Computed values

compound  case  theory  remark  quadrupole coupling C_Q of ¹⁷O [MHz]  field-gradient asymmetry η
a-InGaZnO4 (cooling rate 270 K/ps)  O atom (of a hydroxyl; neighbours In at 2.22 Å (which has 6 O), In at 2.24 Å (3 O), Zn at 2.24 Å (5 O); H at 0.967 Å; 0.97 Å from the defect) at interstitial H (charge -1; as a hydroxyl; nearest metals Zn at 2.5 Å, In at 2.5 Å, In at 2.7 Å, Zn at 2.7 Å and Zn at 2.8 Å)  LAK on r2SCAN geometries  such values missed their lab check; a learned potential made the glass; the structure isn't a minimum in HSE06; it may ionize in a larger cell; metals trap two of the electrons, and in HSE06 such forms are almost never as stable as charge +1; includes a lasting rearrangement of the glass  -6.51  0.32